Calculated properties

When ZnInSbF6 in P3 is calculated with r²SCAN+rVV10, the quadrupole coupling size (In) is 125 MHz, the highest NQR line (In) is 20.9 MHz, the field gradient Vzz (Sb) is -25.2 ×10²¹ V/m², the field gradient's asymmetry (Sb) is 0.00, the quadrupole coupling size (Sb) is 331 MHz and the highest NQR line (Sb) is 99.2 MHz. When Rb5O2Br in #63 is calculated with r²SCAN+rVV10, the quadrupole coupling size (Br) is 12.5 MHz and the highest NQR line (Br) is 6.93 MHz. When K2BaSb2O7 in #139 is calculated with r²SCAN, the quadrupole coupling size (Ba) is 9.83 MHz, the highest NQR line (Ba) is 4.91 MHz, the field gradient Vzz (Sb) is -14.4 ×10²¹ V/m², the field gradient's asymmetry (Sb) is 0.00, the quadrupole coupling size (Sb) is 189 MHz and the highest NQR line (Sb) is 56.8 MHz. We ran r²SCAN on SrZn2In5 in #71 and found that its quadrupole coupling size (Zn) is 5.10 MHz and its highest NQR line (Zn) is 1.42 MHz. When CsCuSb2Cl8 in #2 is calculated with r²SCAN+rVV10, the quadrupole coupling size (Cu) is 45.9 MHz, the highest NQR line (Cu) is 23.5 MHz, the field gradient Vzz (Sb) is -21.8 ×10²¹ V/m², the field gradient's asymmetry (Sb) is 0.52, the quadrupole coupling size (Sb) is 287 MHz and the highest NQR line (Sb) is 82.1 MHz. When SrRu2Ge2 in #70 is calculated with r²SCAN, the quadrupole coupling size (Ru) is 80.1 MHz, the highest NQR line (Ru) is 23.9 MHz, the field gradient Vzz (Ge) is 15.9 ×10²¹ V/m², the field gradient's asymmetry (Ge) is 0.67, the quadrupole coupling size (Ge) is 75.1 MHz and the highest NQR line (Ge) is 12.1 MHz. We ran r²SCAN+rVV10 on CsRbSe5 in #8 and found that its quadrupole coupling size (Rb) is 8.28 MHz and its highest NQR line (Rb) is 4.14 MHz. When TaCrPt2 in #123 is calculated with r²SCAN, the quadrupole coupling size (Cr) is 4.37 MHz and the highest NQR line (Cr) is 2.18 MHz. When SrBiO2I in Cmcm is calculated with r²SCAN, the quadrupole coupling size (Bi) is 311 MHz, the highest NQR line (Bi) is 51.2 MHz, the field gradient Vzz (O) is 5.31 ×10²¹ V/m², the field gradient's asymmetry (O) is 0.85, the quadrupole coupling size (O) is 3.29 MHz and the highest NQR line (O) is 0.892 MHz. When TiVF6 in R-3 is calculated with r²SCAN+U, the quadrupole coupling size (V) is 0.187 MHz, the highest NQR line (V) is 0.040 MHz, the field gradient Vzz (F) is 8.24 ×10²¹ V/m² and the field gradient's asymmetry (F) is 0.09. We ran r²SCAN on Ca2CuGe3 in #191 and found that its quadrupole coupling size (Ge) is 29.0 MHz and its highest NQR line (Ge) is 4.81 MHz. We ran r²SCAN on Y2Fe2Al in #127 and found that its quadrupole coupling size (Al) is 6.65 MHz and its highest NQR line (Al) is 1.99 MHz. We ran r²SCAN+U on Be2MnF6 in #15 and found that its quadrupole coupling size (Mn) is 16.0 MHz and its highest NQR line (Mn) is 4.37 MHz. We ran r²SCAN+U on CoCrWO6 in P42nm and found that its quadrupole coupling size (Cr) is 1.52 MHz, its highest NQR line (Cr) is 0.843 MHz, its field gradient Vzz (W) is -11.2 ×10²¹ V/m² and its field gradient's asymmetry (W) is 0.36. We ran r²SCAN on CrMn2Fe6 in C2/m and found that its quadrupole coupling size (Mn) is 14.1 MHz and its highest NQR line (Mn) is 4.03 MHz. We ran r²SCAN+rVV10 on C16H28Co2N2O22P4 in #2 and found that its quadrupole coupling size (Co) is 98.6 MHz and its highest NQR line (Co) is 20.0 MHz. We ran r²SCAN+rVV10 on Sr3InN in #221 and found that its quadrupole coupling size (In) is 225 MHz, its highest NQR line (In) is 37.5 MHz, its field gradient Vzz (N) is -0.82 ×10²¹ V/m², its field gradient's asymmetry (N) is 0.00, its quadrupole coupling size (N) is 0.403 MHz and its highest NQR line (N) is 0.302 MHz. We ran r²SCAN+rVV10 on C16H28CuN2O10S4 in #2 and found that its quadrupole coupling size (Cu) is 3.36 MHz and its highest NQR line (Cu) is 1.89 MHz. We ran r²SCAN on Sr2Ga2F10·H2O in #64 and found that its quadrupole coupling size (H) is 0.218 MHz and its highest NQR line (H) is 0.171 MHz. We ran r²SCAN on BaLa2RuO7 in #14 and found that its quadrupole coupling size (Ru) is 92.7 MHz and its highest NQR line (Ru) is 27.3 MHz. We ran r²SCAN+rVV10 on Li2LaSbSe4 in Imma and found that its quadrupole coupling size (Sb) is 16.3 MHz and its highest NQR line (Sb) is 4.76 MHz. We ran r²SCAN+U on KCoF4 in #63 and found that its quadrupole coupling size (Co) is 151 MHz and its highest NQR line (Co) is 32.5 MHz. We ran r²SCAN+U on Rb2NaUCl6 in P21/c and found that its quadrupole coupling size (Na) is 0.325 MHz and its highest NQR line (Na) is 0.175 MHz. When Ca6N3ICl2 in #164 is calculated with r²SCAN, the quadrupole coupling size (Cl) is 4.16 MHz and the highest NQR line (Cl) is 2.08 MHz. We ran r²SCAN+rVV10 on C15H11BF2N2 in #15 and found that its quadrupole coupling size (N) is 1.85 MHz, its highest NQR line (N) is 1.53 MHz, its field gradient Vzz (F) is 14.8 ×10²¹ V/m² and its field gradient's asymmetry (F) is 0.05. When Ca2BiPtO6 in #14 is calculated with r²SCAN, the quadrupole coupling size (Bi) is 67.3 MHz and the highest NQR line (Bi) is 10.9 MHz. When KLi2RhF6 in #15 is calculated with r²SCAN, the quadrupole coupling size (Li) is 0.046 MHz, the highest NQR line (Li) is 0.025 MHz, the field gradient Vzz (Rh) is -3.44 ×10²¹ V/m² and the field gradient's asymmetry (Rh) is 0.10. When Cu2MgF6 in #58 is calculated with r²SCAN+U, the quadrupole coupling size (Mg) is 5.85 MHz and the highest NQR line (Mg) is 1.75 MHz. When LaNiC in #131 is calculated with r²SCAN, the quadrupole coupling size (Ni) is 19.2 MHz, the highest NQR line (Ni) is 9.84 MHz, the field gradient Vzz (C) is -2.46 ×10²¹ V/m² and the field gradient's asymmetry (C) is 0.07. We ran r²SCAN on Hf3Mn2Al in P4/mmm and found that its quadrupole coupling size (Al) is 2.24 MHz and its highest NQR line (Al) is 0.673 MHz. When Hf2ZrNiPd3As4 in Pm is calculated with r²SCAN, the quadrupole coupling size (Ni) is 9.66 MHz and the highest NQR line (Ni) is 4.89 MHz. We ran r²SCAN on Sr2LaPd in #63 and found that its quadrupole coupling size (La) is 17.3 MHz, its highest NQR line (La) is 3.39 MHz, its field gradient Vzz (Pd) is -15.0 ×10²¹ V/m², its field gradient's asymmetry (Pd) is 0.43, its quadrupole coupling size (Pd) is 240 MHz and its highest NQR line (Pd) is 69.7 MHz.